Simulation summary

1. trigonal Cr$_{2}$SeS$_{3}$ (P3m1): DFT-HSE06 high-frequency relative permittivity 21.2, refr. index 4.60, birefringence 2.820, reflectivity below the band gap 0.414, electronic polarisability 22.2 Å³ per formula unit
2. BaSr2CaTe4 (P2/m): r2SCAN and r2SCAN+rVV10 high-frequency relative permittivity 5.54, ε$_{0}$ − ε$_{∞}$ 5.90, refr. index 2.35, birefringence 0.006, reflectivity below the band gap 0.163, electronic polarisability 43.0 Å³ per formula unit